First-principles data

* Y2NiCoO6 (P21/c): r2SCAN+U elastic stiffness constant C$_{11}$ 283 GPa, elastic stiffness constant C$_{12}$ 157 GPa, elastic stiffness constant C$_{13}$ 127 GPa, elastic stiffness constant C$_{22}$ 270 GPa, elastic stiffness constant C$_{23}$ 149 GPa, elastic stiffness constant C$_{33}$ 308 GPa
* TiV2Mn (Immm): r2SCAN elastic stiffness constant C$_{44}$ 109 GPa, elastic stiffness constant C$_{55}$ 67.9 GPa, elastic stiffness constant C$_{66}$ 8.5 GPa
* Ti5NiPd4 (P4/mmm): r2SCAN elastic stiffness constant C$_{11}$ 251 GPa, elastic stiffness constant C$_{12}$ 80.3 GPa, elastic stiffness constant C$_{13}$ 142 GPa, elastic stiffness constant C$_{33}$ 235 GPa, elastic stiffness constant C$_{44}$ 76.5 GPa, elastic stiffness constant C$_{66}$ 30.6 GPa
* In$_2$MgLa$_2$ (P4/mbm): r2SCAN elastic stiffness constant C$_{11}$ 70.7 GPa, elastic stiffness constant C$_{12}$ 26.2 GPa, elastic stiffness constant C$_{13}$ 38.0 GPa, elastic stiffness constant C$_{33}$ 86.3 GPa, elastic stiffness constant C$_{44}$ 40.4 GPa, elastic stiffness constant C$_{66}$ 19.1 GPa
* WTa$_3$ (Cmmm): r2SCAN elastic stiffness constant C$_{44}$ 67.8 GPa, elastic stiffness constant C$_{55}$ 70.1 GPa, elastic stiffness constant C$_{66}$ 62.9 GPa
* Zn$_2$As$_2$O$_7$ (zinc pyroarsenate) (C2/m): r2SCAN elastic stiffness constant C$_{46}$ -24.0 GPa
* Ta$_2$CrMg$_2$O$_8$ (P-1): r2SCAN+U elastic stiffness constant C$_{24}$ -23.2 GPa, elastic stiffness constant C$_{25}$ 2.0 GPa, elastic stiffness constant C$_{26}$ 9.8 GPa, elastic stiffness constant C$_{34}$ -28.2 GPa, elastic stiffness constant C$_{35}$ 23.9 GPa, elastic stiffness constant C$_{36}$ 6.3 GPa
* GaCu$_2$RuSc$_4$ (R-3m): r2SCAN elastic stiffness constant C$_{11}$ 175 GPa, elastic stiffness constant C$_{12}$ 79.8 GPa, elastic stiffness constant C$_{13}$ 61.0 GPa, elastic stiffness constant C$_{33}$ 190 GPa, elastic stiffness constant C$_{44}$ 48.5 GPa, elastic stiffness constant C$_{14}$ -10.0 GPa